- Al (Fm-3m), cleavage through a sheet of Pb on Al sites in the (111) plane, 3.63 Pb per nm² or 1 per 4 primitive cells of the plane, neutral cell, cut between atomic planes 2.30 Å apart: PBEsol on rescaled r2SCAN geometries (remark: not checked against measurements) relaxed work of separation (both faces together) 1.002 J/m²
- CH3CCH(ads) → CH2CCH(ads) + H(ads) on the Mo(321) surface: optB88-vdW//rev-vdW-DF2 (remark: not checked against measurements) reaction energy (each species adsorbed separately) -0.15 eV
- 4H-carborundum, Cl_{C}, 4H, hexagonal C site, charge state +3: DFT-PBEsol (remark: from a small supercell, whose images affect the defect strongly) distance from Cl to Si (the 3 nearest Si) 2.26 Å, stretching force constant between Cl and Si (the 3 nearest Si) 3.3 eV/Å², distance from Cl to Si (the 4th nearest Si) 2.30 Å, stretching force constant between Cl and Si (the 4th nearest Si) 2.7 eV/Å²
- amorphous mixed oxide of indium, gallium and zinc in the atomic proportions 2:1:1, hydroxyl's O at interstitial H (charge +1): LAK with a full core hole on r2SCAN geometries (remark: such values missed their lab check; a learned potential made the glass; some sites aren't minima in HSE06; some sites include a lasting rearrangement of the glass) shift of the centroid of the O K-edge absorption (relative to the same atom without the defect, mean over 16 sites) 1.02 eV, shift of the centroid of the O K-edge absorption (relative to the same atom without the defect, lowest of 16 sites) 0.75 eV, shift of the centroid of the O K-edge absorption (relative to the same atom without the defect, highest of 16 sites) 1.32 eV, scatter (1σ) of the shift of the centroid of the O K-edge absorption (over 16 sites) 0.16 eV
- Ru at the coincidence interface of Cu(111) with N-terminated TiN(111), one solute atom per 0.66 nm², matched at 4:3 surface cells, rotated by 30°, TiN strained by -2.4% and -2.4%: DFT-PBEsol (remark: not checked against measurements; an idealized interface, with no sites tried inside the TiN; the two sides sheared, so it depends on the coverage) segregation energy from a substitutional site in bulk Cu (negative if bound) (most stable site) -0.20 eV
- α-cristobalite SiO2(101) with a single-silanol density of 4.9 nm⁻², band of the bend of OH bonded to Hf and Si (one mode per cell) at the reacting site before the step O-HfCl3* + NH3 → O-HfCl2(NH2)* + HCl (earlier: HfCl4 binds at O-H and loses Cl as HCl), A_cell = 1.6 nm²: rev-vdW-DF2 (remark: not checked against measurements) infrared intensity (per cell, field normal to the surface) 85 km/mol
- Si-Si bond cleavage in SiH2(OH)-SiH2SiH3 (a cluster model of silicon) by OH⁻ in aqueous solution, 3 additional explicit H₂O, etchant at 1 mol L⁻¹, associative reaction path: ωB97M-V/C-PCM//B3LYP-D4 (remark: this method missed its lab check) Gibbs energy of the reactant complex relative to the separated reactants (25 °C) -16.8 kJ/mol, Gibbs energy of the first transition state relative to the separated reactants (Si-O forms, 25 °C) 29.6 kJ/mol, Gibbs energy of the first intermediate relative to the separated reactants (adduct, 25 °C) 8.3 kJ/mol, Gibbs energy of the second intermediate relative to the separated reactants (with the bond broken and a new group on the center, 25 °C) -30.8 kJ/mol, Gibbs energy of the third transition state relative to the separated reactants (H transfer, 25 °C) -18.1 kJ/mol, Gibbs energy of the product complex relative to the separated reactants (25 °C) -106.9 kJ/mol
- SiCl adsorbed on the (110) facet of tetragonal-phase MoSi2 terminated by molybdenum and silicon: optB88-vdW//rev-vdW-DF2 (remark: the same calculation in rev-vdW-DF2 missed its lab check) formation energy (against SiH4(g), HCl(g) and H2(g)) -1.51 eV
- Ru(0001): Ru(CH2C(CH)CH2)(CO)3* -> Ru(CO)3* + CH2C(CH)CH2*: harmonic transition-state theory on RPBE//rev-vdW-DF2 (remark: a ligand is bound by another atom than usual; only an estimate, as no saddle converged) log10 of the forward rate constant in s⁻¹ (200 °C) 11.4, log10 of the forward rate constant in s⁻¹ (300 °C) 11.8, log10 of the forward rate constant in s⁻¹ (400 °C) 12.1
- gas-phase reaction SiH2Cl2 + H2O → SiHCl2(OH) + H2: ωB97M(2)//PBE0-D3(BJ) (remark: not checked against measurements; the barrier from the reactants' complex may be much higher) activation enthalpy at 298 K (one step, from separated reactants) 140.0 kJ/mol
- wurtzite-type AlN with boron substituted on 4.17% of the cation sites, (0001) film, +2% epitaxial strain, one Al46B2N48 SQS supercell, single-domain state: DFT (LDA) (remark: not checked against measurements) elastic constant C11 367 GPa, elastic constant C12 117 GPa, elastic constant C13 113 GPa, elastic constant C33 317 GPa, elastic constant C44 125 GPa
- aqueous-phase ligand substitution [Cd(H2O)7]²⁺ + SO4²⁻ → [Cd(SO4)(H2O)5] + 2 H2O, ligand, in any protonation state: sulfate: ωB97M-V/SMD//B3LYP-D4 with no outer waters (remark: this method missed its lab check; the method's mean absolute error on like measurements is 8.1 log units) log10 of the binding constant at 25 °C 10.2, standard Gibbs energy of reaction at 25 °C -58.5 kJ/mol